| compound | symmetry | case | theory | remark | result |
|---|---|---|---|---|---|
| bare Cu(111) surface | - | C atom (bonded to 3 H and N; one of 6 alike) of intact adsorbed As(NMe2)3, adsorption density 1.14 nm⁻² | r2SCAN on r2SCAN+rVV10 geometries | - | initial-state Bader charge of C (no core hole) 0.38 e; spread of the C 1s initial-state shifts across like atoms (highest minus lowest) 0.29 eV |
| silanol-terminated α-quartz SiO₂(0001) slab (geminal SiOH: 9.7 nm⁻²) | - | C atom (in a molecule with no bond to the surface; bonded to 2 O and C) of intact adsorbed acetic acid, adsorption density 0.70 nm⁻² | r2SCAN on r2SCAN+rVV10 geometries | less sure, as electrons probably drifted into a level that the hole pulls down | Bader atomic charge q(C) in the core-hole final state, hole charge counted 0.48 e; adsorbate Bader electron gain in the core-hole state (overstates charge transfer) 0.13 |
| (1̄11)-oriented monoclinic HfO₂ after surface hydroxylation (2.3 × 10¹⁴ terminal and 2.3 × 10¹⁴ bridging OH groups/cm²) | - | C atom (in C7H12NOZr; bonded to 3 H and N; one of 2 alike) of the adsorbed product of the step O-Zr(C5H5)(NMe2)2* + H2O → O-Zr(C5H5)(NMe2)(OH)* + HNMe2 (earlier: ZrCp(NMe2)3 binds at O-H and loses NMe2 as HNMe2), adsorption density 0.76 nm⁻² | r2SCAN on r2SCAN+rVV10 geometries | the product may have lower forms | initial-state Bader charge of C (no core hole) 0.35 e; Bader atomic charge q(C) in the core-hole final state, hole charge counted -0.78 e; adsorbate Bader electron gain in the core-hole state (overstates charge transfer) 0.15 |
| bare anatase TiO2(101) | - | C atom (bonded to H and 3 F) of intact adsorbed CHF3, coverage 0.86 per nm² | r2SCAN on r2SCAN+rVV10 geometries | - | initial-state Bader charge of C (no core hole) 1.79 e; Bader atomic charge q(C) in the core-hole final state, hole charge counted 0.89 e; adsorbate Bader electron gain in the core-hole state (overstates charge transfer) 0.10 |
| 4H-carborundum | P6₃mc, hexagonal | point defect Niᵢ, 4H phase, in the 0 charge state | r2SCAN | - | 4-atom average of the C net atomic charge (Bader) at 2.0 Å from the defect center -2.68 e; 2-atom average of the Si net atomic charge (Bader) at 2.2 Å from the defect center 2.71 e; 4-atom average of the Si net atomic charge (Bader) at 2.3 Å from the defect center 2.72 e; 5-atom average of the C net atomic charge (Bader) at 3.6 Å from the defect center -2.78 e |
| clean (0001)-oriented α-Al₂O₃ surface | - | C atom (bonded to O and Co; C-O 1.14 Å, C-Co 1.78 Å; one of 3 alike) of intact adsorbed dicobalt hexacarbonyl tert-butylacetylene, adsorption density 0.73 nm⁻² | r2SCAN on r2SCAN+rVV10 geometries | a bond of the surface opens | initial-state Bader charge of C (no core hole) 1.02 e |
| bare β-Si3N4(10-10) | - | C atom (in C3H9Si; bonded to 3 H and Si; C-Si 1.86 Å; one of 2 alike) of reacted SiMe3Cl (split into C3H9Si (on N) and Cl (on Si)), coverage 0.76 per nm² | r2SCAN on r2SCAN+rVV10 geometries | other products may be lower | initial-state Bader charge of C (no core hole) -0.77 e; Bader atomic charge q(C) in the core-hole final state, hole charge counted -1.42 e; adsorbate Bader electron gain in the core-hole state (overstates charge transfer) 0.11; spread of the C 1s initial-state shifts across like atoms (highest minus lowest) 0.20 eV |
| hydroxylated bixbyite In2O3(111), with 3.4 bridging OH per nm² | - | C atom (in C12H33HfN4; bonded to 3 H and C; one of 4 alike) of reacted Hf(NEtMe)4 (turned into C12H33HfN4 (with H from the slab, on O)), coverage 0.56 per nm² | r2SCAN on r2SCAN+rVV10 geometries | other products may be lower | initial-state Bader charge of C (no core hole) -0.05 e; Bader atomic charge q(C) in the core-hole final state, hole charge counted -1.12 e; adsorbate Bader electron gain in the core-hole state (overstates charge transfer) 0.09; spread of the C 1s initial-state shifts across like atoms (highest minus lowest) 0.09 eV |
| bare GaAs(110) | - | C atom (bonded to 3 H and N; one of 8 alike) of intact adsorbed Zr(NMe2)4, coverage 0.74 per nm² | r2SCAN on r2SCAN+rVV10 geometries | - | initial-state Bader charge of C (no core hole) 0.41 e; Bader atomic charge q(C) in the core-hole final state, hole charge counted -0.75 e; adsorbate Bader electron gain in the core-hole state (overstates charge transfer) 0.22; spread of the C 1s initial-state shifts across like atoms (highest minus lowest) 0.39 eV |
| bare Si(100), with buckled dimers (p(2×2)) | - | C atom (bonded to 3 H and C; one of 4 alike) of intact adsorbed Hf(NEtMe)4, coverage 0.42 per nm² | r2SCAN on r2SCAN+rVV10 geometries | - | initial-state Bader charge of C (no core hole) -0.03 e; Bader atomic charge q(C) in the core-hole final state, hole charge counted -1.08 e; adsorbate Bader electron gain in the core-hole state (overstates charge transfer) 0.19; spread of the C 1s initial-state shifts across like atoms (highest minus lowest) 0.24 eV |
| bare W(110) surface | - | C atom (bonded to 3 H and N; one of 6 alike) of intact adsorbed SiH(NMe2)3, adsorption density 0.88 nm⁻² | r2SCAN on r2SCAN+rVV10 geometries | at best metastable, as a reacted form is lower | initial-state Bader charge of C (no core hole) 0.29 e; Bader atomic charge q(C) in the core-hole final state, hole charge counted -0.81 e; adsorbate Bader electron gain in the core-hole state (overstates charge transfer) 0.56; spread of the C 1s initial-state shifts across like atoms (highest minus lowest) 0.05 eV |